Calculated properties

formula & system & functional & remark & result \\
\hline
fourth transition state in the aqueous cleavage of the Ge-O bond of Ge(OH)F2-OSiH3 (a cluster model of SiGe's oxide) by H3PO4 & 3 further explicit waters, etchant at 1 mol/L, associative path; at this point: H transfer & B3LYP-D4/C-PCM & - & Ge–O(leaving group) distance 2.058 Å; abs(ν_imag) 372 1/cm \\
intermediate minimum along the reaction coordinate for Ge–O scission by H₃PO₄ in the water-solvated SiGe model cluster GeH(SiH₃)₂-OH & 3 further explicit waters, etchant at 1 mol/L, associative path; at this point: adduct & B3LYP-D4/C-PCM & - & Ge–O(leaving group) distance 2.533 Å \\
TS2 structure for aqueous-phase Ge–O scission of Ge(OH)₃-OGe(OH)₃ (a molecular model of GeO₂) by the OH⁻ anion & 1 further explicit water, etchant at 1 mol/L, associative path; at this point: Ge-O breaks & B3LYP-D4/C-PCM & - & Ge–O(leaving group) distance 2.601 Å; abs(ν_imag) 99 1/cm \\
the first transition state in the aqueous cleavage of the Ge-O bond of Ge(GeH3)3-OH (a cluster model of germanium) by acid hydrolysis with H3O⁺ & 3 further explicit waters, etchant at 1 mol/L, associative path; at this point: Ge-O forms and H transfer & B3LYP-D4/C-PCM & - & Ge–O(leaving group) distance 1.952 Å; abs(ν_imag) 310 1/cm; r(Ge–O, forming) 2.796 Å; ∠(forming bond, bond to LG) 179 degrees \\
second transition state in the aqueous cleavage of the Ge-O bond of Ge(OH)3-OH by HF with H3O⁺ & 3 further explicit waters, etchant at 1 mol/L, its parts already together, associative path; at this point: Ge-O breaks & B3LYP-D4/C-PCM & - & Ge–O(leaving group) distance 2.756 Å; abs(ν_imag) 74 1/cm \\
first intermediate in the aqueous cleavage of the Ge-O bond of Ge(GeH3)(OH)2-OGeH3 (a cluster model of germanium's native oxide) by HF & 3 further explicit waters, etchant at 1 mol/L, associative path; at this point: adduct & B3LYP-D4/C-PCM & - & Ge–O(leaving group) distance 1.812 Å; length of the new Ge-F bond 1.844 Å; entering group–reaction centre–leaving group bond angle 95 degrees \\
second intermediate along the pathway by which H₃PO₄ breaks the Ge–O bond of Ge(OH)₃-OGe(OH)₃ (a cluster representing GeO₂) in water & 1 further explicit water, etchant at 1 mol/L, associative path; at this point: adduct & B3LYP-D4/C-PCM & - & Ge–O(leaving group) distance 1.775 Å \\
the second transition state in the aqueous cleavage of the Ge-O bond of Ge(OH)-OGeOH (a cluster model of GeO) by water & 3 further explicit waters, in pure water, associative path; at this point: 3 H transfers & B3LYP-D4/C-PCM & - & Ge–O(leaving group) distance 1.953 Å; abs(ν_imag) 288 1/cm \\
TS2 structure for aqueous-phase Ge–O scission of Ge(OH)₃-OGe(OH)₃ (a molecular model of GeO₂) by the HF₂⁻ anion & no further explicit waters, etchant at 1 mol/L, associative path; at this point: Ge-O breaks and H transfer & B3LYP-D4/C-PCM & the vibrations don't confirm a saddle & Ge–O(leaving group) distance 2.542 Å; abs(ν_imag) 29 1/cm \\
second intermediate in the aqueous cleavage of the Ge-O bond of Ge(OH)3-OH by H2O2 (keeping its O-O bond) & 3 further explicit waters, etchant at 1 mol/L, associative path; at this point: adduct & B3LYP-D4/C-PCM & - & Ge–O(leaving group) distance 1.795 Å \\
second transition state in the aqueous cleavage of the Ge-O bond of GeH3-OH by acid hydrolysis with H3O⁺ & 3 further explicit waters, etchant at 1 mol/L, associative path; at this point: Ge-O breaks and H transfer & B3LYP-D4/C-PCM & - & Ge–O(leaving group) distance 2.535 Å; abs(ν_imag) 279 1/cm \\
intermediate of the aqueous Ge(OH)₃-OGe(OH)₃ + OH⁻ reaction (Ge–O cleavage, GeO₂ cluster model) & 6 further explicit waters, etchant at 1 mol/L, associative path; at this point: adduct & B3LYP-D4/C-PCM & - & Ge–O(leaving group) distance 1.835 Å \\